Task: estimate the HSE06 hybrid DFT result for Ag2Al2STe3 (P1) (P1 order with 42% unlike pairs).
Answer: ΔEf -0.57 eV/atom

Task: estimate the r2SCAN meta-GGA result for Ti4GaSn (P-6m2) (+1% equibiaxial strain in (0001)).
Answer: strain perpendicular to the (0001) plane -0.452 %

Task: estimate the WC result for La2PdZnSb2O2 (P-4m2).
Answer: ΔEf -1.82 eV/atom

Task: estimate the HSE06 hybrid DFT result for Na2Ba2UO2S4 (P-1).
Answer: computed minimum direct band gap 2.657 eV